Simulation summary

Task: estimate the ωB97M-V//ωB97X-D3(BJ) result for gaseous Co(NH2)(cod) (name: amido(1,5-cyclooctadiene)cobalt) (remark: spin-contaminated).
Answer: Co 3d component of the MO hosting the attached electron after geometry relaxation of the anion 92 %, Co 4s component of the MO hosting the attached electron after geometry relaxation of the anion 4 % and √⟨r²⟩ of the excess-electron orbital at the anion's equilibrium structure 0.9 Å